Calculated properties

formula & symmetry & theory & result \\
\hline
intermetallic Zr$_5$ZnIn$_3$ & P6$_3$/mcm, #193 & r2SCAN & shortest Zr–Zn bond length 2.78 Å; shortest Zr–In bond length 2.95 Å; Zr–Zr nearest-neighbor distance 2.97 Å \\
MgAuZn & Cmcm & r2SCAN & Zn–Zn nearest-neighbor distance 2.60 Å; shortest Au–Zn bond length 2.65 Å; shortest Mg–Au bond length 2.81 Å \\
lithium magnesium manganese oxide LiMg$_2$MnO$_4$ & I$\bar{4}$m2, #119 & r2SCAN+U & shortest Mn–O bond length 1.94 Å; shortest Mg–O bond length 2.01 Å; shortest Li–O bond length 2.07 Å \\
nickel copper germanide Ni$_3$CuGe & Cmcm, #63 & r2SCAN & shortest Ni–Cu bond length 2.45 Å; shortest Ni–Ge bond length 2.46 Å \\